| Formula | Space group | System | Method | Result |
|---|---|---|---|---|
| Ca8Ir2In | C2 | 193Ir Mössbauer parameters | r²SCAN | site-averaged isomer shift δ_IS (rel. to Ir metal) 2.24 mm/s |
| V4SiTe4 | Pbam | - | r2SCAN+rVV10 | fractional change in magnetic moment per fractional change in volume 7.59; hydrostatic bulk modulus 21.6 GPa |
| C8H14Cl4O5Sn2 | P-1 | - | r2SCAN+rVV10 | average atomic basin volume of tin from Bader analysis 13.4 Å³; average atomic basin volume of hydrogen from Bader analysis 7.0 Å³; average atomic basin volume of carbon from Bader analysis 9.3 Å³; average atomic basin volume of oxygen from Bader analysis 15.4 Å³; average atomic basin volume of chlorine from Bader analysis 30.0 Å³ |
| holmium oxychloride | P4/nmm | - | r²SCAN | Cl quadrupolar coupling magnitude 1.69 MHz; highest ν_NQR(Cl) 0.845 MHz |
| Nb3V8W | P3m1 | - | r²SCAN | density of states at the Fermi level 0.61 per eV per atom |
| Li2PbUO6 | R3 | - | HSE06 | computed band gap 2.84 eV |
| SrCoZnP | P4/nmm | - | r2SCAN+rVV10 | elastic modulus c11 116 GPa; elastic modulus c12 22.3 GPa; elastic modulus c13 39.2 GPa; elastic modulus c33 94.1 GPa; elastic modulus c44 5.3 GPa; elastic modulus c66 43.8 GPa |
| ScZrRuCu | P4mm | - | r²SCAN | EFG tensor eigenvalue V_zz for Sc -0.32 ×10²¹ V/m²; EFG asymmetry parameter η at the Sc site 0.00; Sc quadrupolar coupling magnitude 1.71 MHz; highest ν_NQR(Sc) 0.367 MHz; EFG tensor eigenvalue V_zz for Zr 2.02 ×10²¹ V/m²; EFG asymmetry parameter η at the Zr site 0.00 |